DFT results

PtS₂Cl₂ in C2/m, freestanding sheet, 3-layer by r²SCAN+rVV10 -> ionization energy 7.04 eV